Simulation summary

[r²SCAN, with independent particles] Y16Mg3Ni4Al (space group R3m): film k at 193 nm = 1.75, thin-film refractive index (n) at λ = 193 nm = 0.94, absorber thickness for OD = 3 at λ = 193 nm = 65 nm
[r²SCAN+rVV10 with the gap of HSE06, with independent particles] PbGeS2 (space group Pmc21): film k at 193 nm = 2.52, thin-film refractive index (n) at λ = 193 nm = 1.63
[r²SCAN, with independent particles] Pd-Ag-Bi compound Pd3AgBi (space group P2_1/m): film k at 193 nm = 1.56, thin-film refractive index (n) at λ = 193 nm = 1.42, absorber thickness for OD = 3 at λ = 193 nm = 70 nm
[r²SCAN, with independent particles] Ba-Rh-In compound BaRhIn2 (space group Cmcm): film k at 193 nm = 1.66, thin-film refractive index (n) at λ = 193 nm = 1.23, absorber thickness for OD = 3 at λ = 193 nm = 67 nm